First-principles data

At the r²SCAN molecular dynamics level, the recoil ejection of HfF from the surface of monoclinic HfO2 (-111) slab, initially bare and then modified by exchanging O for 2 F (0.8 per nm²) (one trajectory at a recoil energy of 22.75 eV, collective outward-normal kick to HfF including bridging ligands, 6 Hf-O and 2 F-Hf surface bonds, Hf 1.59 Å below the highest atom, 1.31 nm² cell, 0 K, departing species defined as the kicked atoms and any ligands hanging on them, excluding any that split off) (remark: may be off, as the trajectory didn't conserve energy well) shows a spin moment integrated in the departing fragment's atomic spheres at 12.67 fs of 0.00 Bohr magnetons, a spin moment integrated in the departing fragment's atomic spheres at 22.8 fs of 0.00 Bohr magnetons, a spin moment integrated in the departing fragment's atomic spheres at 35.78 fs of 0.00 Bohr magnetons, a spin moment integrated in the departing fragment's atomic spheres at 49.22 fs of 0.00 Bohr magnetons, a spin moment integrated in the departing fragment's atomic spheres at 64.9 fs of 0.00 Bohr magnetons and a spin moment integrated in the departing fragment's atomic spheres at 82.01 fs of 0.00 Bohr magnetons.